Simulation summary

r2SCAN run on Nb5P3N [#193] finished: volume = 14.1 Å³/atom
r2SCAN+U run on CuFeF6 [#163] finished: density = 4.27 g/cm³, energy above competing phases = 12 meV/atom
r2SCAN run on Hf2CoNi [#225] finished: volume = 15.8 Å³/atom
r2SCAN+U+rVV10 run on K2CuMnBr6 [#14] finished: energy of formation = -1.28 eV/atom
HSE06 run on Tl2Hg3S4 [#15] finished: theoretical least direct gap = 2.56 eV
r2SCAN+U run on Rb2LiCrF6 [#225] finished: energy of formation = -3.15 eV/atom
PBE run on CsScO2 [#194], spin polarisation off finished: theoretical least direct gap = 2.97 eV
r2SCAN+rVV10 run on Ac6NiI10 [#2] finished: density = 5.83 g/cm³, energy above competing phases = 40 meV/atom, cohesive energy = 3.95 eV/atom